crystal, symmetry, case, functional, PBE-optimized volume [Å³ per atom], PBE formation energy [eV/atom]
LaCuC, P42/mmc, compare: mixture, GGA-PBE, 18.21, -0.041